Computed values

| Compound | Space group | System | Theory | Result |
|---|---|---|---|---|
| CdGeH2O4 | Pm | -3% (001) biaxial strain | GGA-PBEsol | maximum distance from H to its first-shell neighbors 1.111 Å; strain perpendicular to the (001) plane 2.413 % |
| CaMg3H8 | Immm | at 3 GPa | GGA-PBEsol | maximum distance from H to its first-shell neighbors 2.313 Å; change in cell volume -5.821 % |
| γ-HMnO2 | P21/c | at 8 GPa | r²SCAN | maximum distance from H to its first-shell neighbors 1.030 Å; change in cell volume -5.801 % |
| AlH3 | Pnnm | uniaxial [100] strain of -1% | GGA-PBEsol | maximum distance from H to its first-shell neighbors 1.769 Å; ⟨ε_⊥⟩ 0.247 % |